Within HISS, silicon substituted for carbon near the interface of SiO2 with the (1-100) face of 4H-SiC (0.2 Å into the amorphous SiO2 from interface 2, at a site bonded to 1 O + 3 Si) (remark: one site in one model; its depth differs with its charge; the same calculation in HSE06 missed its lab check) is found to have a position of the +2/+1 charge transition level relative to the valence-band maximum of 4H-SiC of 0.32 eV and a position of the +1/0 charge transition level relative to the valence-band maximum of 4H-SiC of 0.76 eV.